{"compound": "trigonal EuSn2", "space_group": "P-3m1", "method": "HSE06", "remark": "doubtful: it relaxed to a cell whose proportions differ from the given one's by over 8%", "calculated energy gap [eV]": 0.00}
{"compound": "Sr2Ir2InSi", "space_group": "P4mm", "method": "OFR2", "calculated energy gap [eV]": 0.00}
{"compound": "tetragonal YTe", "space_group": "P4/nmm", "system": "on the lattice of ScTe", "method": "HISS", "calculated energy gap [eV]": 0.00, "measured": "unstrained YTe (Fm-3m): band gap = 0 eV (a metal, no gap)"}
{"compound": "hexagonal AlSb", "space_group": "P63/mmc", "system": "+1% biaxial strain in the (0001) plane", "method": "HSE06", "calculated energy gap [eV]": 0.00, "measured": "unstrained AlSb (F-43m): band gap = 1.65 eV (indirect)"}